{"compound": "orthorhombic RhSi", "space_group": "Pnma", "system": "single additional Pt atom, in a Rh site, the original Rh pushed off it", "method": "r²SCAN", "Bader charge of Pt [e]": -0.91, "magnetic moment of Pt [μB]": 0, "relaxation volume [Å³]": 22.0, "shortest Pt-Si distance [Å]": 2.41, "shortest Pt-Rh distance [Å]": 2.77}
{"compound": "monoclinic HfO2(010) sandwiched between Pt(111) electrodes", "system": "Pt atom (bonded to 1 H at 1.76 Å and 9 Pt at 2.73 to 2.86 Å; bonded to the added H; 2.0 Å into the electrode from the electrode's outer plane) at interstitial H (3.8 Å into the electrode from the electrode's outer plane) in a stack", "method": "r²SCAN", "remark": "one small model of the interface; a lower structure may be missing", "Bader charge of Pt (ground state) [e]": 0.01}
{"compound": "Pd2Si", "space_group": "P-62m", "system": "added Pt atom, having taken the site of one Pd, which it pushed off", "method": "r²SCAN", "Bader charge of Pt [e]": -1.18, "magnetic moment of Pt [μB]": 0, "relaxation volume [Å³]": 19.0, "shortest Pt-Si distance [Å]": 2.36, "shortest Pt-Pd distance [Å]": 2.73}